First-principles data

1. alpha-quartz SiO2 [P3221], B on Si's site next to interstitial Cu, charge +1, spin 1/2, about C1 symmetry, nucleus: Cu with 3 O at 1.84 to 2.00 Å and 1 B at 2.53 Å, part of the defect and with the most spin: HSE06 (remark: transition-metal guests' couplings missed their lab check; the orbital term is left out, and may be large) dipolar ⁶³Cu hyperfine coupling A_dip (A∥ = A_iso + 2A_dip) -265 MHz